Calculated properties

formula & space group & case & functional & remark & result \\
\hline
D022 TaAl3 & - & Bi on the Al site (site 1 of 2), site fraction 1/27 & DFT (PBEsol) & - & average DOS within approximately ±0.4 eV of the Fermi level 0.280 states/eV per atom \\
Mg2VNi9 & #123 & - & DFT (PBEsol) & doubtful: the average over energy may be far from the value at the Fermi level itself, and can even change the other way & average DOS within approximately ±0.4 eV of the Fermi level 0.988 states/eV per atom; DOS spin polarization near E_F -28.59 % \\
Pd2BiTe3 & #164 & Mo on the Bi site, site fraction 1/6 & r2SCAN+rVV10 & - & average DOS within approximately ±0.4 eV of the Fermi level 0.521 states/eV per atom \\
ScPt2Sn & #194 & Zn on the Sn site, site fraction 1/8 & r2SCAN+SOC & - & average DOS within approximately ±0.4 eV of the Fermi level 0.437 states/eV per atom \\
ZrAuInSn & Pmmm & neutral Au vacancy, 32-atom cell & HISS & - & average DOS within approximately ±0.4 eV of the Fermi level 0.327 states/eV per atom \\
ZrTe2 & #12 & Bi on the Te site, site fraction 1/24 & r2SCAN+D3(BJ) & - & average DOS within approximately ±0.4 eV of the Fermi level 0.276 states/eV per atom \\
Y2CuNi3Ge4 & #115 & - & r2SCAN+rVV10 & - & average DOS within approximately ±0.4 eV of the Fermi level 0.419 states/eV per atom \\
ordered Ta2Ga0.5Al0.5C & #38 & - & SOGGA & - & average DOS within approximately ±0.4 eV of the Fermi level 0.339 states/eV per atom \\
MgY2Al & P4/mmm & neutral Al vacancy, 32-atom cell & r2SCAN+D3(BJ)+SOC & - & average DOS within approximately ±0.4 eV of the Fermi level 0.747 states/eV per atom \\
Ni5B3 & #69 & - & DFT (r2SCAN) & - & average DOS within approximately ±0.4 eV of the Fermi level 0.461 states/eV per atom \\
Ag3BiSe4 & C2/m & Sb substituting for Se (next to 4 Ag and 2 Bi), 1 in 16 & vdW-DF-cx & - & average DOS within approximately ±0.4 eV of the Fermi level 0.390 states/eV per atom \\
YZr3N4 & #65 & neutral N vacancy defect (next to 1 Y and 5 Zr), 32 atoms per supercell & DFT (PBEsol) & - & average DOS within approximately ±0.4 eV of the Fermi level 0.284 states/eV per atom \\
Cu3AsS4 & I-42m & Pt substituting for Cu (site 1 of 2), 1 in 12 & DFT (r2SCAN) & - & average DOS within approximately ±0.4 eV of the Fermi level 0.275 states/eV per atom \\
YNb2Pd9 & #139 & - & DFT (PBEsol) & - & average DOS within approximately ±0.4 eV of the Fermi level 0.465 states/eV per atom \\
TaCoNiSi3 & R3m & - & HISS+SOC & - & average DOS within approximately ±0.4 eV of the Fermi level 0.140 states/eV per atom \\
Au3Ag3Ga & #176 & - & MS-B86bl & - & average DOS within approximately ±0.4 eV of the Fermi level 0.278 states/eV per atom \\
Ba6Au2Al & Fmmm & neutral Au interstitial, 27-atom cell & WC & - & average DOS within approximately ±0.4 eV of the Fermi level 0.791 states/eV per atom \\
Sc2Se & #164 & I on the Se site, site fraction 1/9 & r2SCAN+SOC & - & average DOS within approximately ±0.4 eV of the Fermi level 1.078 states/eV per atom \\
Sn3Si5Ge8 & R3m & neutral Ge vacancy (site 8 of 8), 48-atom cell & hybrid DFT (HSE06) & - & average DOS within approximately ±0.4 eV of the Fermi level 0.116 states/eV per atom \\
LaFeO3 & Imma & neutral Fe-on-La antisite, 40-atom cell & r2SCAN+rVV10 & - & average DOS within approximately ±0.4 eV of the Fermi level 0.215 states/eV per atom; DOS spin polarization near E_F -41.41 %; total magnetic moment per cell 44.59 μ_B; maximum local spin moment 4.044 μ_B \\
Pd6Se7Cl & Pm & close pair & DFT-LDA & - & average DOS within approximately ±0.4 eV of the Fermi level 0.587 states/eV per atom \\
Mo2CoNi3Si6 & #6 & - & DFT (PBEsol) & - & average DOS within approximately ±0.4 eV of the Fermi level 0.511 states/eV per atom; energy relative to the composition-weighted average of MoNi2Si3 and MoCo2Si3 in their R3m forms 8.495 meV per atom \\
PtInGa & #216 & - & LAK & doubtful & average DOS within approximately ±0.4 eV of the Fermi level 0.319 states/eV per atom \\
Pd3SbO8 & R-3m & - & DFT-LDA & - & average DOS within approximately ±0.4 eV of the Fermi level 0.503 states/eV per atom \\
fluorite-type CoSi2 & - & Ti on the Si site, site fraction 1/16 & DFT (r2SCAN) & - & average DOS within approximately ±0.4 eV of the Fermi level 0.385 states/eV per atom \\
ordered PtS0.25Se1.75 & #156 & Br on the Se site (site 1 of 7), site fraction 1/21 & rVV10 & - & average DOS within approximately ±0.4 eV of the Fermi level 0.317 states/eV per atom \\
ZrSnTe3S & - & two-dimensional (2D) nanosheet & DFT (PBEsol) & - & average DOS within approximately ±0.4 eV of the Fermi level 0.305 states/eV per atom \\
ScMnRuSi2 & #119 & neutral Si-on-Sc antisite, 25 atoms per supercell & DFT (PBEsol) & - & average DOS within approximately ±0.4 eV of the Fermi level 0.619 states/eV per atom; DOS spin polarization near E_F -16.87 %; total magnetic moment per cell 12.34 μ_B; maximum local spin moment 2.416 μ_B \\
TiMoS4 & #187 & - & LAK & - & average DOS within approximately ±0.4 eV of the Fermi level 0.265 states/eV per atom \\
Pd & Fm-3m & Ge substituting for Pd, 1 in 27 & r2SCAN+SOC & - & average DOS within approximately ±0.4 eV of the Fermi level 1.452 states/eV per atom \\
Sc3RuGa2Al3 & #157 & Zn on the Ga site, site fraction 1/6 & r2SCAN+SOC & - & average DOS within approximately ±0.4 eV of the Fermi level 0.560 states/eV per atom \\
Zr5Sb3S & #193 & Pb on the Sb site, site fraction 1/12 & N12 & - & average DOS within approximately ±0.4 eV of the Fermi level 0.548 states/eV per atom \\